r²SCAN gives a Nb4Sn3(101) slab (I4/mmm) (3.5 Å film) a density of states within about 0.2 eV of the Fermi level of 0.885 states/eV per atom.
HSE predicts that a (100)-oriented film of Pd4Au5 (about 8 Å thick ({110} on the underlying cubic axes), with Ag for the outermost Au) has a density of states within about 0.2 eV of the Fermi level of 0.377 states/eV per atom.
r²SCAN predicts that a (110)-oriented film of HfPdCu (about 7 Å thick, with Zn for the outermost Cu) has a density of states within about 0.2 eV of the Fermi level of 0.573 states/eV per atom.
BLYP predicts that a ZrPo(10-10) slab (P63/mmc) (6.5 Å film) (remark: doubtful) has a density of states within about 0.2 eV of the Fermi level of 0.498 states/eV per atom.
DFT-LDA gives Ti3Co2Ga3 (P-62m) a density of states within about 0.2 eV of the Fermi level of 0.522 states/eV per atom.
GGA-PBEsol predicts that Pt5Cu (Cmmm) has a density of states within about 0.2 eV of the Fermi level of 1.036 states/eV per atom.
HSE gives a VPt3(0001) slab (P63/mmc) (4.5 Å film) a density of states within about 0.2 eV of the Fermi level of 0.588 states/eV per atom, a spin polarisation near the Fermi level of -7.50 % and a largest spin moment on one atom of 1.993 μB.
TM predicts that an Y4AuAl3(110) slab (P4/mmm) (5.0 Å film) (remark: doubtful) has a density of states within about 0.2 eV of the Fermi level of 0.822 states/eV per atom.